Computed values

(101)-oriented alpha-cristobalite SiO2 with 4.9 Q3 Si-OH surface sites per nm², band of the Si-O stretch of OH bonded to Si (mixed with the motion of the slab's own bonds; the lower in wavenumber of 2 such; one mode per cell) at the reacting site before the step O-HfCl3* + H2O → O-HfCl2(OH)* + HCl (earlier: HfCl4 binds at O-H and loses Cl as HCl), 1.6 nm² cell by rev-vdW-DF2 (remark: not checked against measurements) → out-of-plane IR intensity per cell 21 km/mol